- WMoSTe3 in No. 12: HSE06 computed band-gap energy 0.93 eV